DFT results

Fe3Co in P2/m was studied in r2SCAN meta-GGA, where its C15 equals 9.5 GPa. Yttrium incorporated on the barium sublattice in Ba3AlF9 in Pnma (Wyck. 4c, x/a = 0.17, y/b = 0.25, z/c = 0.54) was studied in r2SCAN with HSE06 band edges (remark: further charges may be stable), where its (2-/3-) charge transition level below the CBM equals 0.40 eV. Within r2SCAN+rVV10, NaHg2InS4 in I-42m is found to have a zz component of the Hg electric-field-gradient tensor in its principal axis system of 7.11 ×10²¹ V/m² and a mercury electric field gradient (EFG) asymmetry parameter of 0.00. Within r2SCAN+rVV10 and r2SCAN, Ag2CdSnS4 in Pmn2_1 is found to have an effective mass of the hole polaron of 0.78 m₀. Within r2SCAN+rVV10 with HSE06 band edges, Fm-3m PbSe(100) on P4/nbm BaAl2Te4(100) (remark: this method missed its lab check) is found to have a CBM of the film relative to the substrate of -0.67 eV. CdZnTe2 in Cm was studied in r2SCAN+rVV10, where its rms displacement of Te along the a axis at 298 K equals 0.120 Å, its √⟨u_b²⟩ of Te at 298 K equals 0.124 Å and its square root of the c-axis mean-square displacement (MSD) of Te at 298 K equals 0.122 Å. BaSrPtSi in R3m was studied in r2SCAN+rVV10, where its zz component of the Pt electric-field-gradient tensor in its principal axis system equals 29.7 ×10²¹ V/m², its platinum electric field gradient (EFG) asymmetry parameter equals 0.00 and its zz component of the Si electric-field-gradient tensor in its principal axis system equals 0.48 ×10²¹ V/m². Within r2SCAN+U, EuAl2Si2 in P-3m1 is found to have a Curie–Weiss θ of 14 K. Experiment gives EuAl2Si2 (P-3m1) a Curie-Weiss temperature of 30 K. MgFeP4O12 in C2/c (300 K) was studied in r2SCAN+U, where its κ_L ∥ a (within one 100 nm grain) equals 1.9 W m-1 K-1, its κ_L ∥ b (within one 100 nm grain) equals 2.4 W m-1 K-1 and its c-axis lattice thermal conductivity of a single 100 nm grain equals 2.0 W m-1 K-1. MnCoGa2 in I4/mmm was studied in r2SCAN meta-GGA, where its rms electron group velocity at E_F equals 4.19 ×10⁵ m/s and its figure of merit ρ_0λ equals 22.6 ×10⁻¹⁶ Ω m². K2Cd2IrO6 in C2/m was studied in r2SCAN with spin–orbit coupling, where its Ir orbital moment for magnetization along [0.56 0 1] equals -0.022 μB and its Ir orbital moment for magnetization along [1 0 −0.20] equals 0.006 μB. a BiTeCl/MoTe2 heterobilayer was studied in HSE06 with a spin-orbit shift (remark: unreliable, as it has next to no gap), where its calculated energy gap of the bottom layer equals 1.367 eV and its calculated energy gap of the top layer equals 1.337 eV. SrPt2Sb2 in C2/m was studied in r2SCAN meta-GGA, where its zz component of the Pt electric-field-gradient tensor in its principal axis system equals -11.9 ×10²¹ V/m² and its platinum electric field gradient (EFG) asymmetry parameter equals 0.12. AgCuIn2Se4 in I-4 was studied in HSE06 with spin–orbit coupling, where its a-axis Seebeck coefficient α_a (undoped, T = 600 K) equals -499 μV K⁻¹, its a-axis Seebeck coefficient α_a (undoped, T = 900 K) equals -324 μV K⁻¹, its S_c (undoped, 600 K) equals -480 μV K⁻¹ and its S_c (undoped, 900 K) equals -310 μV K⁻¹. In0.5Ga0.5P0.125Sb0.875/CdS0.6875Se0.3125 on InAs(110) was studied in HSE06 with spin–orbit coupling (remark: the hole barrier from the first layer into the second missed its lab check), where its calculated energy gap of the first layer equals 0.361 eV. The 189Os Mössbauer spectrum of BaCuOsO5 in C2/c was studied in r2SCAN meta-GGA, where its e²qQ for Os equals -6.62 mm/s, its zz component of the Os electric-field-gradient tensor in its principal axis system equals -9.30 ×10²¹ V/m² and its osmium electric field gradient (EFG) asymmetry parameter equals 0.90. Within r2SCAN meta-GGA, the 1L-WS2–a-Ti0.7Si0.3O2 interface (remark: a learned potential made the glass; this method failed its lab check) is found to have a gate dielectric density of 2.544 g cm⁻³ and an ion-clamped dielectric constant of the insulator of 3.260. SrCaAl4O8 in Imm2 was studied in r2SCAN meta-GGA (remark: signs depend on the cell's orientation), where its r51 (ionic) equals -0.78 pm/V, its r42 (ionic) equals -0.47 pm/V, its r13 (ionic) equals -0.46 pm/V, its r33 (ionic) equals -0.80 pm/V and its r23 (ionic) equals -0.34 pm/V. Y2Ru3Si in R-3m was studied in r2SCAN meta-GGA, where its Néel point equals 235 K, its T_MF equals 354 K and its Curie–Weiss θ equals 337 K. MnNi5 in Cm was studied in r2SCAN with spin–orbit coupling, where its magnetocrystalline anisotropy energy per unit volume equals 0.047 MJ/m³ and its MCA energy equals 0.0032 meV per magnetic atom. Within r2SCAN meta-GGA, the Mössbauer hyperfine parameters of 193Ir in La2MgIrO6 in R-3 is found to have an iridium quadrupole splitting Δ of -4.49 mm/s, a zz component of the Ir electric-field-gradient tensor in its principal axis system of -26.0 ×10²¹ V/m² and an iridium electric field gradient (EFG) asymmetry parameter of 0.87. A barium-on-hafnium antisite defect in Ba3Hf2O7 in I4/mmm (at the allowed chemical potentials that minimize its formation energy) was studied in r2SCAN with HSE06 band edges, where its formation energy in the 0 charge state with the Fermi level at the valence band maximum equals 4.24 eV, its formation energy in the -1 charge state with the Fermi level at the valence band maximum equals 6.11 eV and its formation energy in the -2 charge state with the Fermi level at the valence band maximum equals 7.81 eV. Within r2SCAN meta-GGA, V2RhAu in P4/mmm is found to have a zz component of the Rh electric-field-gradient tensor in its principal axis system of 0.41 ×10²¹ V/m². a La2O3(0001) [P-3m1]/Si(111) [Fd-3m] junction was studied in r2SCAN+rVV10, where its ideal work of separation (W_sep) equals 1.08 J/m² and its interface dipole barrier equals -1.95 eV. O on N's site in Na4CdU3N8 in R-3m (site 18h at 0.15 0.85 0.1, in equilibrium with the phases into which the crystal would decompose) was studied in r2SCAN with HSE06 band edges (remark: further charges may be stable), where its formation energy for E_F in the middle of the band gap equals 0.32 eV. MoCo2Pt in I-4m2 was studied in r2SCAN with spin–orbit coupling, where its μ_orb of Pt (spins ∥ c) equals 0.004 μB and its local orbital moment on Pt for spin quantisation along the a axis equals 0.016 μB. Within r2SCAN meta-GGA, Ca2In9Ga in P4/mmm is found to have a modulus of rigidity of 9.0 GPa, an elastic modulus of 25.3 GPa, a Poisson ratio (ν) of 0.40 and an elastic anisotropy index Aᵁ of 1.7. Ni2PtCu3 in R-3m was studied in r2SCAN with spin–orbit coupling, where its μ_orb of Pt (spins ∥ c) equals 0.028 μB. Bi2Sn2Te5 in P-3m1 was studied in r2SCAN+rVV10, where its zz component of the Bi electric-field-gradient tensor in its principal axis system equals 2.70 ×10²¹ V/m², its unsigned quadrupole coupling constant (QCC) of Bi equals 27.5 MHz, its highest nuclear quadrupole resonance frequency of bismuth equals 4.59 MHz and its zz component of the Sn electric-field-gradient tensor in its principal axis system equals -4.81 ×10²¹ V/m². Within r2SCAN+rVV10, the Mössbauer hyperfine parameters of 193Ir in Ba4IrAuI2 in P2/m is found to have an iridium quadrupole splitting Δ of -1.03 mm/s, a zz component of the Ir electric-field-gradient tensor in its principal axis system of -6.60 ×10²¹ V/m² and an iridium electric field gradient (EFG) asymmetry parameter of 0.27. La2Ir2Si2C in C2/m was studied in r2SCAN meta-GGA, where its zz component of the Ir electric-field-gradient tensor in its principal axis system equals -6.23 ×10²¹ V/m² and its iridium electric field gradient (EFG) asymmetry parameter equals 0.68. Nb on Hf's site in HfOS in P213 (in the growth that favours it most) was studied in r2SCAN with HSE06 band edges, where its formation energy for E_F in the middle of the band gap equals 1.18 eV.